Mg₃ZrCu₄ in R3̄m, rhombohedral / HISS / calculated bandgap: 0.00 eV
(100) UPtGe surface in Imm2, orthorhombic, 8.7 Å film / PET-OMat-S (machine-learned potential) / surface energy σ: 1.31 J/m²
(100) Hf₂N₂Se surface in Immm, orthorhombic, 12.4 Å film / PET-MAD-S 1.6 (machine-learned potential) / surface energy σ: 1.84 J/m²
Cu₃AgZn₂Sn₂S₈ in P1, triclinic / r2SCAN / mean interatomic distance between silver and its 4 nearest neighbouring atoms: 2.526 Å
CrB2 in P63/mmc, neutral B vacancy (site 2 of 3), 48-atom cell / PBEsol / density of states within about 0.4 eV of the Fermi energy: 0.410 states/eV per atom
BaMg₂Ge₂, thin (100)-oriented layer, about 9 Å thick, with Cd for the outermost Mg / r2SCAN / work function φ: 3.30 eV
Mg₁₀Ag₁₂CdPb in C2/m, monoclinic / r2SCAN (remark: doubtful: the k-mesh, or the interpolation on it, may be too coarse) / lattice parameter a: 8.173 Å / unit-cell edge length b: 14.07 Å / c-axis lattice parameter: 8.221 Å / conventional unit-cell parameter β: 110.0 deg
L12 YTl₃, neutral Y_Tl, 32-atom cell / PBEsol / density of states within about 0.4 eV of the Fermi energy: 0.508 states/eV per atom
MgLa₂Cu₄Si₃ in C222, orthorhombic, Zn_Si (5-fold site), 1 in 9 / PBEsol / density of states within about 0.4 eV of the Fermi energy: 0.485 states/eV per atom
(110) ScZrRuIr surface in F4̄3m, cubic, 9.1 Å film / r2SCAN (remark: doubtful) / density of states within about 0.2 eV of the Fermi energy: 0.652 states/eV per atom
Pd7SnP2Te2 in I4/mmm, S substituting for P, 12.5% S / rev-vdW-DF2 / density of states within about 0.4 eV of the Fermi energy: 0.414 states/eV per atom
Ba₂HfTe₄ in P2₁/m, monoclinic, neutral V_Hf, 28-atom cell / LDA (remark: doubtful: the moment doesn't fit the electron count, so bands are partly filled on this k-mesh) / total magnetization of the cell: 0.867 μ_B / largest atomic spin magnetic moment: 0.180 μ_B